Calculated properties

Compound; Symmetry; Theory; Calculated E_g [eV]
NiPdAs4; P21/c, #14; r²SCAN+rVV10; 0.00
Zn15PdHf16O48; P1; HSE06 hybrid DFT; 2.83